Computed values

AlAs₃Ga₂(010) surface (Imm2), 12.1 Å film by PET-OMAD-S (machine-learned potential) → surface formation energy 0.63 J/m^2
A15 Zr3Au (Pm-3n), neutral Au vacancy, 32-atom cell by GGA-PBE → near-Fermi-level density of states (DOS, window half-width ≈ 0.4 eV) 1.088 states/eV per atom
MoN (P6₃/mmc) by LDA → a-axis lattice constant 2.818 Å, cell length c 11.23 Å
PdPt₃Si₃SnTi₄ (R3m) by rSCAN → formation enthalpy -0.90 eV/atom
NNbO(110) surface (I4₁md), 4.2 Å film by GGA-PBE → conduction band minimum below the vacuum level 4.48 eV
ordered GaSe₀.₂₅S₀.₇₅ (P3m1), substitutional Cd on the Ga site (Cd_Ga) (site 3 of 4), 1 in 16 by PBE+D3(BJ) (remark: doubtful: the moment doesn't fit the electron count, so bands are partly filled on this k-mesh) → cell spin magnetic moment 0.560 Bohr magnetons, max. atomic spin moment m_s 0.031 Bohr magnetons
B₂MgO₆Sr₂ (C2/m) by r2SCAN+rVV10 (remark: doubtful: it includes the strain energy of another functional's geometry) → formation enthalpy -3.13 eV/atom
phenacite-type Ge₃N₄(0001) surface, 4.7 Å film by PBE+D3 → ionization potential (IP) 6.10 eV
ordered Ga₁.₅Al₀.₅BP₃ (Cm), neutral Ga vacancy (V_Ga) (site 1 of 2), 36-atom cell by TASK (remark: doubtful) → cell spin magnetic moment 0.222 Bohr magnetons, max. atomic spin moment m_s 0.042 Bohr magnetons
B2NP (R3m), (11-20) surface, 7.3 Å film by GGA-PBE → conduction band minimum below the vacuum level 4.82 eV
C₂GeO₆ (C222) by GGA-PBEsol → formation enthalpy -1.02 eV/atom
CN₂Nb₂Ti (P3̄m1) by GGA-PBEsol → near-Fermi-level density of states (DOS, window half-width ≈ 0.4 eV) 0.431 states/eV per atom